First-principles data

F_i-Au_Si in diamond cubic Si (Fd-3m, No. 227) (charge -1, spin 1/2, about Cs symmetry, nucleus: Si with 4 Si at 2.36 Å, 3.8 Å from the atom with the most spin, mean of 2 alike) was studied in PBEsol on HSE06 geometries (remark: a mean over unlike nuclei or directions; sensitive to the k-mesh; rough, as it's sensitive to the k-mesh; the isotropic part lacks core polarization), where its ²⁹Si Fermi contact term equals -11.4 MHz and its anisotropic ²⁹Si hyperfine constant b (A∥ = a + 2b) equals -1.84 MHz.